Calculated properties

| Crystal | Symmetry | Case | expt. | Theory | Result |
|---|---|---|---|---|---|
| BN | Fmm2 | - | BN (zincblende, F-43m): cohesive energy 6.8 eV per atom | AFQMC | cohesive energy of the solid 6.776 eV atom⁻¹ |
| titanium germanide (TiGe) | P6$_{3}$/mmc | - | - | PBEsol | basal-plane resistivity scaling figure of merit (ρ$_{0λ}$) 44.95 10⁻¹⁶ Ω m²; (ρλ)_c 30.13 10⁻¹⁶ Ω m² |
| lithium strontium copper fluoride (LiSrCuF$_{6}$) | P312 | +2.25% uniaxial deformation along [1$\bar{1}$00] | - | LDA | largest on-site spin moment 1.036 μ_B; E$_{strained}$ − E$_{unstrained}$ 0.820 meV/atom; axial stress under uniaxial loading (tensile positive) 0.941 GPa |
| lanthanum zirconium scandium germanide (La$_{2}$ZrScGe$_{2}$) | Immm | at a pressure of 4 GPa | - | PBEsol | min. optical phonon freq. at Γ (imag. as negative) 66.30 cm^-1 |